DFT results

Ga4InAs2Sb3 (Imm2) by SevenNet-0+D3(BJ) (machine-learned potential) -> softest optical mode frequency at q = 0 (negative if unstable) 35.59 1/cm
RbLi₃S₂ (C2/m, no. 12), +2.25% (100) biaxial strain, out-of-plane dimension fixed by PET-MAD-S 1.6 (machine-learned potential) -> strain energy 3.703 meV atom⁻¹, average in-plane stress (σxx + σyy)/2 (tensile > 0) 1.222 GPa
BaIn₂O₄ (P2₁/m, no. 11), biaxially strained by +0.8% in the (100) plane by DFT (r2SCAN) -> maximum distance from In to its first-shell neighbors 2.269 Å, strain perpendicular to the (100) plane -0.529 %
Cs₃Rb₃Bi₂ (P3m1, no. 156), biaxially strained by +0.8% in the (0001) plane by DFT (PBEsol) -> V/N 53.4 Å³ per atom
Ru3GaC (Pm-3m) by SOGGA -> K0 286 GPa
C₂₈H₁₄Cl₂N₄ (P-1, no. 2), +2.25% (001) biaxial strain, out-of-plane dimension fixed by r2SCAN+D3(BJ) -> strain energy 0.784 meV atom⁻¹, average in-plane stress (σxx + σyy)/2 (tensile > 0) 0.483 GPa
Nd₃FeSn (Pm-3m, no. 221) by PET-OMat-S (machine-learned potential) -> Hill-averaged shear modulus GH 21.01 GPa, aggregate Young's modulus Y (VRH) 54.45 GPa, elastic modulus C11 78.73 GPa, elastic modulus C12 27.28 GPa, elastic modulus C44 18.34 GPa, Poisson's ratio (Voigt–Reuss–Hill average) 0.296
InNbP₂O₈ (C2/m, no. 12) by DFT (PBEsol) -> V/N 15.6 Å³ per atom